Within MACE-MPA-0 (machine-learned potential), diamond cubic Si (Fd-3m) is found to have an incompressibility of 86 GPa. Measurements on it find a bulk modulus of 98.8 GPa (diamond).
Within PET-OMat-S (machine-learned potential), Cd₄Te₃S (#221) is found to have a Voigt–Reuss–Hill shear modulus of 23.06 GPa, a polycrystalline Young's modulus (Hill) of 59.82 GPa, a highest Γ-point phonon frequency of the simulation cell of 128.6 cm-1, a Voigt-Reuss-Hill Poisson ratio ν_VRH of 0.297, a longitudinal acoustic velocity (polycrystalline average) of 3.467 km s⁻¹ and a v_t (polycrystal) of 1.864 km s⁻¹.
Within DFT (PBEsol), Sn₂STe (#8) is found to have a cell volume per atom of 27.0 Å^3/atom.
Within DFT (PBEsol), Cd₂P₃Cl (#15) is found to have a formation energy from the elements of -0.36 eV/atom.